DFT results

At the PBE level, CrFeHgZn [P4mm, #99] (at a pressure of 8 GPa) (remark: not the ground state) shows a magnetic moment per atom of 1.40 μ_B/atom. According to LDA (VWN), Mo3Co [P4/mmm, #123] has a magnetic moment per atom of 0.40 μ_B/atom. At the PBEsol level, Ba2CoCuO6 [P-3m1, #164] (-3% axial strain in the [0001] direction) shows a magnetic moment per atom of 0.00 μ_B/atom. At the AM05 level, FePtNi2 [Pmmm] (+2.4% biaxial strain in the (001) plane) shows a magnetic moment per atom of 1.10 μ_B/atom. At the LAK level, FeSe [Cmme] (+2.4% biaxial strain in the (001) plane) shows a magnetic moment per atom of 0.00 μ_B/atom. At the r2SCAN level, CsRb2Mn2F9 [P63/mmc, #194] shows a magnetic moment per atom of 0.57 μ_B/atom. At the PBE level, ZrFeAuIn [P4mm] shows a magnetic moment per atom of 0.33 μ_B/atom. At the LDA level, chromium vanadate (CrVO4) [Cmcm, #63] (keeping the CrPO4 lattice) shows a magnetic moment per atom of 0.50 μ_B/atom.